First-principles data

r2SCAN+SOC gives K2Tl3InBr6 (C2) a calculated minimum direct energy gap of 2.602 eV.
hybrid DFT (HSE06) gives HgSc4As4Se (R3m) (+3% uniaxial strain along [11-20], other dimensions held) a calculated VBM–CBM gap of 2.11 eV.
DFT-PBEsol gives HfZrIn (P4/nmm) ((110) in-plane biaxial strain of -1.2%) a wavenumber of the lowest-lying optical phonon at the Brillouin zone centre (negative if imaginary) of 68.92 cm-1.
DFT-PBEsol gives SrRuGa (P4/nmm) a DOS near E_F (about ±0.2 eV) of 0.693 states/eV per atom, a Hill-averaged shear modulus G_H of 23.07 GPa, a modulus of elasticity (Hill average) of 58.89 GPa, a C11 of 110.4 GPa, a C12 of 57.42 GPa and a C13 of 20.73 GPa.